First-principles data

[r2SCAN+rVV10 on rev-vdW-DF2 geometries] bare hexagonal La2O3(0001), ordered monolayer of the amine C12H27N (R-NH2 → RNH2*, R = dodecyl), 3.74 molecules per nm², 2 per cell (remark: not checked against measurements): ΔE_rxn per molecule (vs uncoated surface + gas, negative if favourable) = -1.72 eV
[r2SCAN + Kubo-Greenwood on PBEsol geometries] Ta (space group Im-3m), randomly placed Mg atoms on Ta sites, 6.0 per 100 lattice sites, atoms at rest, averaged over directions: ρ_res = 31.1 μΩ·cm, residual resistivity per unit defect concentration = 5.2 μΩ cm per % of sites
[r2SCAN+rVV10 on rescaled r2SCAN geometries] V2N (space group P-31m), B_i migration (remark: not checked against measurements; the lowest interstitial has a host atom off its site, which may take a high barrier to reach; in the undisturbed crystal it would dissolve less, bind to vacancies more strongly and perhaps move faster): diffusion barrier in the (001) plane without zero-point correction = 2.40 eV, activation energy for migration in the (001) plane including r2SCAN zero-point energy = 2.37 eV
[hybrid DFT (HSE06)] adatom of Al on the Se face of free-standing Janus 2H-MoSSe monolayer (remark: the spin is unsure; may be a broken-symmetry spin state; such sites, shapes and spins missed their lab check): total magnetic moment (spin only) in charge state -1 = 0.0 μB
[LAK with a full core hole on r2SCAN geometries] amorphous gallium-zinc oxide (5:1 Ga:Zn), O atom (of a hydroxyl; neighbours Ga at 1.89 Å (which has 4 O), Ga at 1.89 Å (4 O); H at 0.973 Å; 0.97 Å from the defect) at interstitial H (charge +1; as a hydroxyl; nearest metals Ga at 2.4 Å, Ga at 2.4 Å, Ga at 2.8 Å, Ga at 3.0 Å and Ga at 3.1 Å), smeared by 1 eV, energy axis anchored to the peak position measured for ZnO (remark: such values missed their lab check; a learned potential made the glass): oxygen K-edge photoabsorption onset (defined by σ reaching 0.25 Mb) = 534.89 eV, O K-edge absorption centroid position in the 528–548 eV window = 539.51 eV, oxygen K-shell absorption peak energy Ep (only peak) = 537.1 eV
[DD-PBE0 on HSE06 geometries] monoclinic HfO2 (space group P2_1/c), Nb_Hf-Sc_Hf associate, charge +1, spin 1/2, about C1 symmetry, nucleus: O with 3 Hf at 2.05 to 2.20 Å, 2.61 Å from the atom with the most spin: isotropic ¹⁷O hyperfine constant A_iso = -15.9 MHz, ¹⁷O anisotropic HFCC A_aniso (A∥ = A_iso + 2A_aniso) = -14.7 MHz, eQV_zz/h at the ¹⁷O nucleus = -1.96 MHz, net spin within the atom's Voronoi cell = 0.085 electrons
[r2SCAN+rVV10] ordered Ga0.5Al0.5Sb (space group P-4m2), point defect F_Sb, atomically ordered alloy (remark: this charge state isn't settled): nearest-neighbour F–Al distance, charge state 0 = 1.88 angstrom, F displacement from the ideal lattice site, charge state 0 = 1.43 angstrom, nearest-neighbour F–Al distance, charge state -2 = 1.79 angstrom, F displacement from the ideal lattice site, charge state -2 = 1.39 angstrom
[r2SCAN+rVV10] diamond(100)-(2×1), with one H on each dimer atom, after replacing 1.0 H per nm² by Cl, 1.01 nm² supercell (remark: from a provisional projection): back-bond strength as mean ICOHP before modification, C–C bonds that stay intact at surface C bonding to 1 added Cl = -10.08 eV, mean ICOHP per intact C–C back bond in the modified surface, surface C carrying 1 added Cl = -10.16 eV
[optB88-vdW//rev-vdW-DF2] reaction (MeCp)* → cyclo[C(CH3)CHCCHCH]* + H* on Al-terminated D023-ZrAl3(110) (remark: not checked against measurements): reaction energy relative to isolated adsorbed species, without coadsorbate interactions = 0.29 eV
[BEEF-vdW on rescaled rev-vdW-DF2 geometries] Cu substituting for one Ti atom at a depth of 0.4 Å in Si/Ti-terminated TiSi(210), cell axes ordered b < c < a (remark: the same calculation in rev-vdW-DF2 missed its lab check on pure metals): E_f(Cu_Ti) with respect to solid Cu and Ti = 1.32 eV, ΔE_seg (this site minus the equivalent site at 5.1 Å depth) = -1.52 eV
[PBEsol + Kubo-Greenwood] Mo (space group Im-3m), Ag randomly substituted for Mo, defect-to-lattice-site ratio 6.0:100, frozen ions, orientationally averaged: ρ_res = 36.9 μΩ·cm, residual resistivity per unit defect concentration = 6.1 μΩ cm per % of sites
[binary-encounter-Bethe (BEB) theory on G0W0 levels//ωB97X-D3(BJ)] gaseous SnH3(NEt2), name: (diethylamido)trihydridotin (remark: this method missed its lab check): maximum total electron ionization cross section σ_max = 19.7 Å²